DFT results

Crystal; Symmetry; Case; Functional; Remark; Result
CoN; F-43m; at 12 GPa; HISS; -; volume per atom 8.8 Å3/atom
B2La2NiPdRh4; I4/mmm; +1.5% uniaxial strain along [001]; MACE-MPA-0 (machine-learned potential); without LO-TO splitting; highest optical phonon frequency at Γ 513 cm-1